Calculated properties

Calculations on the (01-1) surface of LiMgInMo3O12 in P-1 (3 O termination above 2 O and LiMgInO, from the bulk band edges) with hybrid DFT (HSE06) yield an IP of 8.31 eV.